Computed values

Task: estimate the r2SCAN result for ReAlGe (I4mm) (at 300 K).
Answer: cutoff frequency for 50% of the phonon heat transport in 100 nm grains 116 1/cm and cutoff frequency for 90% of the phonon heat transport in 100 nm grains 180 1/cm

Task: estimate the r2SCAN+rVV10 result for LiAgGa2Te4 (I-4) (at 300 K).
Answer: cutoff frequency for 50% of the phonon heat transport in 100 nm grains 32 1/cm and cutoff frequency for 90% of the phonon heat transport in 100 nm grains 77 1/cm

Task: estimate the r2SCAN result for perovskite-type CdGeO3 (at 600 K).
Answer: cutoff frequency for 50% of the phonon heat transport in 100 nm grains 77 1/cm and cutoff frequency for 90% of the phonon heat transport in 100 nm grains 357 1/cm

Q: What does r2SCAN give for alpha-B6O (at 300 K)?
A: The cutoff frequency for 50% of the phonon heat transport in 100 nm grains is 278 1/cm and the cutoff frequency for 90% of the phonon heat transport in 100 nm grains is 530 1/cm.